With AK13, we obtain for C6H6N2OSe2 (P21) (remark: doubtful) a hole mass (harmonic mean over directions) of 3.045 m_e.

With OFR2, we obtain for AsTe (Fm3̄m) a calculated band gap of 0.00 eV.

With SevenNet-l3i5 (machine-learned potential), we obtain for Ga₇AlP₄Sb₄ (R3m) an elastic constant C44 of 25.90 GPa, a Poisson's ratio (Hill average) of 0.287, a Vickers hardness (empirical estimate) of 4.148 GPa, a longitudinal speed of sound in a polycrystal of 4.434 km/s, a transverse speed of sound in a polycrystal of 2.421 km/s and an elastic Debye temperature of 275.2 K.

With HSE06, we obtain for Ba₂MoO₅ (I4mm) a calculated band gap of 4.70 eV.

Calculations on Ta6V2Pd (Immm) (+0.5% uniaxial strain along [010]) with vdW-DF-C09 yield a density of states within about 0.2 eV of the Fermi level of 0.892 states/eV per atom.

With OFR2, we obtain for NbW₃S₃Se₅ (P3m1) a density of states within about 0.4 eV of the Fermi level of 0.230 states/eV per atom.

With PBEsol, we obtain for VMnAl₂ (P4/mmm) a lowest optical phonon at the zone centre (negative if imaginary) of 180.9 cm⁻¹.

With vdW-DF2, we obtain for HfNi₄Zn₂Ge (P4/mmm) a density of states within about 0.2 eV of the Fermi level of 0.673 states/eV per atom.